Crystal; Space group; Case; Functional; Remark; Result
potassium lanthanum niobium oxide (KLaNb₂O₆); P4/mmm; biaxially strained by -1% in the (100) plane; MACE-MPA-0 (machine-learned potential); -; "energy relative to the unstrained structure 3.143 meV/atom; average in-plane normal stress (+ tensile, − compressive) -3.832 GPa"
Mo2S3Se; P3m1; +3% uniaxial strain along [1-100]; HSEsol; doubtful: it includes the strain energy of another functional's geometry; energy relative to the unstrained structure 16.09 meV/atom
C; -; sheet, both in-plane lattice constants changed by +2.4%; PBEsol; -; "energy relative to the unstrained structure 36.97 meV/atom; average in-plane stress (tensile positive) 9.080 N/m"
lithium beryllium arsenide (LiBeAs); P4/nmm; uniaxial [100] strain of -1%; PET-OMat-S (machine-learned potential); -; "energy relative to the unstrained structure 0.716 meV/atom; uniaxial stress σ (positive in tension) -1.569 GPa"